1. V_Al–O_N defect pair at the 180° domain wall on the (21-30) plane of wurtzite AlN, IDB* wall with one kink per 2.5 unit cells, moving by kink propagation, q = -2, defect sites (0.333, 0.667, 0) and (0.333, 0.667, -0.5) in the non-polar parent cell, wall area per defect 82 Å²: r²SCAN on r²SCAN+rVV10 geometries (remark: not checked against measurements; the defect partly reverses its neighbours; uncorrected for its images' field, which can attract the wall) defect–domain-wall binding energy (positive = attractive) 0.274 eV, magnitude of the energy change of the defect from one domain to the other 0.833 eV
2. hydroxylated monoclinic HfO2(-111) with 2.3×10¹⁴ cm⁻² terminal and 2.3×10¹⁴ cm⁻² bridging OH groups, reaction O-H* + HfCp(NMe2)3 → O-Hf(C5H5)(NMe2)2* + HNMe2 (first ligand exchange), 1.31 nm² surface cell: RPBE//r²SCAN+rVV10 (remark: not checked against measurements; other bonds change too) E_rxn (separated products vs. separated reactants) 0.23 eV, reaction energy from separated reactants to adsorbed products, before desorption 1.31 eV